RPBE//rev-vdW-DF2 gives the reaction Mo(PhMe)2* → Mo(PhMe)* + PhMe* on Mo(110) precovered with 9.1 H per nm² (supercell area of 1.75 nm²) (remark: the path may rise further; any barrier to entering the layer is left out; only an estimate, as no saddle converged) a transition-state energy referenced to the vapour-phase reactant of 1.17 eV.
RPBE//rev-vdW-DF2 predicts that the reaction Ru(PhEt)(chd)* → Ru(cyclo[CH2CHCHCHCHCH])(PhEt)* + H* on Ru(10-15) precovered with 5.9 O per nm² (1.69 nm² cell, PhEt: ethylbenzene, chd: 1,3-cyclohexadiene) (remark: the layer rearranges into a higher form than its reference, and a lower one may exist; the search may have missed a lower arrangement of the layer; the top lies below the separated reactants or products) has a transition-state energy referenced to the vapour-phase reactant of 0.20 eV and a transition-state energy relative to that on the clean surface, both referenced to the gas phase of 2.19 eV.
rev-vdW-DF2 predicts that the reaction AlH(CH3)2* → AlH(CH3)* + CH3* on Al/Ni-terminated NiAl(110) precovered with 2.4 dmap per nm² (1.64 nm² cell, dmap: 1-dimethylamino-2-propoxide) (remark: this method missed its lab check on clean surfaces' barriers; the layer has a lower arrangement that the search missed; any barrier to entering the layer is left out) has a transition-state energy referenced to the vapour-phase reactant of -0.91 eV.
optB88-vdW//rev-vdW-DF2 gives cleavage of the bond between Al and CH3CH(CH2)CH3 in CpAl(CH3CH(CH2)CH3)2* yielding CpAl(CH3CH(CH2)CH3)* + CH3CH(CH2)CH3* on the Al/Ru-terminated RuAl(110) slab (remark: the same calculation in rev-vdW-DF2 missed its lab check; the barrier may be too low, as DFT didn't follow the whole path) a transition-state energy referenced to the vapour-phase reactant of -2.63 eV.
RPBE//rev-vdW-DF2 predicts that the reaction Si3H8* → SiH3SiHSiH3* + H* on Ni-terminated δ-Ni2Si(100) (axes b < a < c) precovered with 2.9 CH2CHCH2 per nm² (supercell area of 1.05 nm²) (remark: the layer rearranges into a higher form than its reference, and a lower one may exist) has a transition-state energy referenced to the vapour-phase reactant of -0.03 eV and a transition-state energy relative to that on the clean surface, both referenced to the gas phase of 1.90 eV.
RPBE//rev-vdW-DF2 predicts that the reaction Zr(N(CH3)2)3(Cp)* → Zr(N(CH3)2)3* + (Cp)* on Si-terminated ZrSi2(021) (axes c < a < b) (remark: the path may rise further; only an estimate, as no saddle converged) has a transition-state energy referenced to the vapour-phase reactant of 1.42 eV.
RPBE//rev-vdW-DF2 gives the dissociation of Al(CH3)2Cl* into Al(CH3)Cl* and CH3* on the Al/Ir-terminated IrAl(110) surface precovered with 15.6 Ir atoms per nm² (supercell area of 1.02 nm²) (remark: further bonds break past the saddle) a transition-state energy referenced to the vapour-phase reactant of -1.08 eV.
RPBE//rev-vdW-DF2 predicts that the elementary step CH3OH* → CH2OH* + H* on Cl-covered Ir(111) with 7.8 preadsorbed Cl atoms per nm² (supercell area of 1.03 nm²) (remark: the barrier may be too high, as the path starts above the reactants' lowest state; the layer rearranges into a higher form than its reference, and a lower one may exist; the search may have missed a lower arrangement of the layer) has a transition-state energy referenced to the vapour-phase reactant of 1.48 eV and a transition-state energy relative to that on the clean surface, both referenced to the gas phase of 0.77 eV.
RPBE//rev-vdW-DF2 predicts that the reaction SiH3N(CH3)2* → N(CH3)2* + SiH3* on Si-terminated Mo3Si(110) precovered with 16.3 O per nm² (1.35 nm² cell) (remark: the barrier may be too high, as the path starts above the reactants' lowest state; the surface itself rearranges; counts from the reactant's rearranged layer; the top may be too high, as its layer is in a higher form than the reactant's; the search may have missed a lower arrangement of the layer; may include a further rebuilding of the surface; any barrier to entering the layer is left out) has a transition-state energy referenced to the vapour-phase reactant of 1.91 eV.
RPBE//rev-vdW-DF2 predicts that the reaction SiH3N(CH3)2* → N(CH3)2* + SiH3* on Ru/Si-terminated CsCl-type RuSi(110) precovered with 12.3 O per nm² (supercell area of 0.97 nm²) (remark: the surface itself rearranges; counts from the reactant's rearranged layer; the top may be too high, as its layer is in a higher form than the reactant's; the search may have missed a lower arrangement of the layer; may include a further rebuilding of the surface) has a transition-state energy referenced to the vapour-phase reactant of 2.94 eV.
optB88-vdW//rev-vdW-DF2 predicts that SiH2Cl2* ⟶ SiHCl2* + H* on a 17.7 nm⁻² Pt-precovered, Si-terminated PtSi(011) surface (b < a < c) (supercell area of 1.58 nm²) (remark: the same calculation in rev-vdW-DF2 missed its lab check on clean surfaces' barriers) has a transition-state energy referenced to the vapour-phase reactant of -0.66 eV.
optB88-vdW//rev-vdW-DF2 gives the splitting of surface-bound MoBr4 into adsorbed MoBr3 and one bromine adatom on the silicon-terminated (112) face of tetragonal MoSi2 precovered with 8.1 chlorine atoms per square nanometer (supercell area of 1.24 nm²) (remark: the same calculation in rev-vdW-DF2 missed its lab check on clean surfaces' barriers; the layer has a lower arrangement that the search missed; the saddle has no imaginary mode on a rigid slab; the surface itself rearranges; the layer rearranges into a higher form than its reference, and a lower one may exist; may include a further rebuilding of the surface) a transition-state energy referenced to the vapour-phase reactant of 0.85 eV.